Compound	System	Theory	Remark	Quadrupole interaction constant C_Q of the ⁷¹Ga nucleus [MHz]
amorphous gallium zinc oxide with an atomic Ga:Zn ratio of 5:1	Ga atom (bonded to 5 O; 3.69 Å from the defect) at an O vacancy (charge +2; the missing O was bonded to 3 Ga; nearest metals Ga at 1.9 Å, Ga at 2.2 Å, Ga at 2.3 Å, Ga at 3.0 Å and Ga at 3.5 Å)	HSE06 on r2SCAN geometries	such values missed their lab check; a learned potential made the glass	-17.8